Calculated properties

compound; space group; case; theory; lattice thermal conductivity within one 100 nm grain (a) [W/(m K)]; lattice thermal conductivity within one 100 nm grain (b) [W/(m K)]; lattice thermal conductivity within one 100 nm grain (c) [W/(m K)]
AgTeO₄; P2₁/c; calculated at 600 K; r²SCAN; 2.8; 4.5; 6.3
Ga₃AsTeSe₂; Cm; calculated at 300 K; r2SCAN+rVV10; 3.4; 6.1; 3.6
alpha-boron oxide; -; calculated at 300 K; r²SCAN; 8.9; 8.9; 4.0
DyCuS₂; Pnma; calculated at 300 K; r²SCAN; 1.2; 2.0; 1.2
Sr₃Ni₂O₅; Immm; calculated at 600 K; r2SCAN+U; 2.3; 3.6; 2.0
V4Co5As5; I-4; at 300 K; r²SCAN; 8.9; 8.9; 10
CsBa₂SnS₄Cl; I4/mcm; calculated at 600 K; r2SCAN+rVV10; 0.50; 0.50; 0.73
AgScTe₂O₈; Cmmm; calculated at 300 K; r²SCAN; 5.2; 2.9; 6.3
AgZnInF₆; P3̄1c; calculated at 300 K; r²SCAN; 1.4; 1.4; 0.82
Y₂O₂(CO₃) (yttrium oxycarbonate); Cmcm; calculated at 300 K; r²SCAN; 3.0; 2.6; 3.1
Mn₂SiS₄ olivine; -; calculated at 300 K; r²SCAN; 1.2; 1.7; 2.1
GeSbS; Pnna; calculated at 300 K; r2SCAN+rVV10; 2.0; 1.9; 0.32
ordered Hf₀.₅Zr₀.₅S₃; Pm; calculated at 300 K; r2SCAN+rVV10; 6.1; 12; 0.73
TiO(IO3)2; Cmc21; at 300 K; r2SCAN+rVV10; 1.9; 2.8; 2.9
GaCr₃TiSe₈; R3m; calculated at 600 K; r²SCAN; 2.4; 2.4; 2.2
Sr₃CaMn₂O₅S₂; I4̄m2; calculated at 300 K; r²SCAN; 4.0; 4.0; 0.92
Cs₂WS₄ (cesium tetrathiotungstate); Pnma; calculated at 300 K; r2SCAN+rVV10; 0.34; 0.51; 0.32
NaNbS₆; Cc; calculated at 300 K; r²SCAN; 0.44; 0.45; 1.7
Ca₆Sn₂Ge; P6̄2m; calculated at 600 K; r²SCAN; 0.64; 0.64; 0.69
Rb2NaRhH6; P-3m1; at 300 K; r²SCAN; 1.9; 1.9; 3.6
NiCN₂ (nickel carbodiimide); P6₃/mmc; calculated at 300 K; r²SCAN; 12; 12; 11
Bi₆WO₁₂; R3̄; calculated at 300 K; r2SCAN+rVV10; 1.4; 1.4; 2.3
Zr2O(PO4)2; Cmce; at 600 K; r²SCAN; 2.6; 2.4; 2.5
Li2PdO2; Immm; at 300 K; r²SCAN; 24; 7.6; 7.8